Simulation summary

Within SG4, Ba3SrTa4Ir4 in #107 is found to have an average DOS within approximately ±0.4 eV of the Fermi level of 0.864 states/eV per atom.

Within mBEEF, HfWO4 in #113 is found to have an average DOS within approximately ±0.4 eV of the Fermi level of 0.318 states/eV per atom.

Within MS-B86bl, BaOsFeO6 in #162 is found to have an average DOS within approximately ±0.4 eV of the Fermi level of 0.394 states/eV per atom, an electron spin polarization in an energy window around EF of -26.60 % and a maximum local spin moment of 2.195 μ_B.

Within GGA-PBEsol, NpSn3 in #221 is found to have an average DOS within approximately ±0.4 eV of the Fermi level of 1.656 states/eV per atom and a maximum local spin moment of 3.817 μ_B. In experiments on NpSn3 (Pm-3m), the ordered moment is 0.3 μB (AuCu3 type, for Np, Mössbauer resonance).

Y3P2Bi in #164 was studied in HSE, where its average DOS within approximately ±0.4 eV of the Fermi level equals 0.170 states/eV per atom.

TiV2NbO8 in #21 was studied in SOGGA, where its average DOS within approximately ±0.4 eV of the Fermi level equals 0.512 states/eV per atom, its electron spin polarization in an energy window around EF equals 87.85 % and its maximum local spin moment equals 1.315 μ_B.

Within HSE06+D3(BJ), Pt5Se6Te4 in #164 (+1.5% uniaxial strain along [1-100], other dimensions held) is found to have an average DOS within approximately ±0.4 eV of the Fermi level of 0.277 states/eV per atom.

Within r2SCAN+SOC, La4Pd3Rh in #2 is found to have an average DOS within approximately ±0.4 eV of the Fermi level of 0.685 states/eV per atom.

Within HSE12s, V2RuIrRh8 in #12 (+1.2% shear strain between [100] and [010]) is found to have an average DOS within approximately ±0.4 eV of the Fermi level of 0.597 states/eV per atom.

CrNi2 in #62 was studied in GGA-PBEsol, where its average DOS within approximately ±0.4 eV of the Fermi level equals 1.258 states/eV per atom, its Hill shear modulus equals 100.8 GPa, its VRH-averaged elastic modulus E equals 267.5 GPa, its Poisson's ratio (Hill) equals 0.327, its longitudinal wave velocity of the polycrystalline aggregate equals 6.641 km/s and its transverse wave speed cT in a polycrystalline solid equals 3.364 km/s.

HfNbSe4 in #164 was studied in vdW-DF3-opt2, where its average DOS within approximately ±0.4 eV of the Fermi level equals 0.388 states/eV per atom.

Within HSE, HfTi2Zn2Al2 in #12 is found to have an average DOS within approximately ±0.4 eV of the Fermi level of 0.556 states/eV per atom.

Within rVV10, C4H2N2Se4 in #14 (at 4.5 GPa) is found to have an average DOS within approximately ±0.4 eV of the Fermi level of 0.294 states/eV per atom.

CrGa in #221 (+1.6% uniaxial strain along [111], other dimensions held) was studied in MS0, where its average DOS within approximately ±0.4 eV of the Fermi level equals 0.428 states/eV per atom and its maximum local spin moment equals 3.475 μ_B.

TiNb2 in #194 was studied in r2SCAN+rVV10, where its average DOS within approximately ±0.4 eV of the Fermi level equals 1.412 states/eV per atom.

Ti15Ru in #221 was studied in GGA-PBEsol, where its average DOS within approximately ±0.4 eV of the Fermi level equals 1.766 states/eV per atom.

VMo3B4 in Cmc21 (Cmc21 order with 40% unlike pairs) was studied in r2SCAN-L, where its average DOS within approximately ±0.4 eV of the Fermi level equals 0.525 states/eV per atom.

Within GGA-PBEsol, Cr3FeCo4 in #139 (-3% biaxial strain in the (001) plane) (remark: doubtful) is found to have an average DOS within approximately ±0.4 eV of the Fermi level of 1.134 states/eV per atom, a maximum local spin moment of 1.009 μ_B, a strain energy Es of 23.33 meV/atom and an average of the two in-plane principal stresses (tension taken as positive) of -12.04 GPa.

Zn3SeTe2 in #15 was studied in vdW-DF2, where its average DOS within approximately ±0.4 eV of the Fermi level equals 0.322 states/eV per atom.

FePbTeO6 in P312 was studied in LDA, where its average DOS within approximately ±0.4 eV of the Fermi level equals 0.363 states/eV per atom, its electron spin polarization in an energy window around EF equals -97.64 % and its maximum local spin moment equals 1.608 μ_B.

Mg2Pt4AlGa3 in Fmm2 was studied in GGA-PBEsol, where its average DOS within approximately ±0.4 eV of the Fermi level equals 0.347 states/eV per atom.

Within HSE, Sc8ZrP6 in #148 (at 1.5 GPa) is found to have an average DOS within approximately ±0.4 eV of the Fermi level of 0.339 states/eV per atom.

Within GGA-PBEsol, MnCu3Fe6Al6 in #5 (+1% biaxial strain in the (010) plane, other dimensions held) is found to have an average DOS within approximately ±0.4 eV of the Fermi level of 0.972 states/eV per atom, an electron spin polarization in an energy window around EF of 2.88 %, a maximum local spin moment of 2.120 μ_B, a strain energy Es of 2.701 meV/atom and an average of the two in-plane principal stresses (tension taken as positive) of 3.777 GPa.

Within rev-vdW-DF2, Hf4PtSe6Te4 in #156 is found to have an average DOS within approximately ±0.4 eV of the Fermi level of 0.240 states/eV per atom.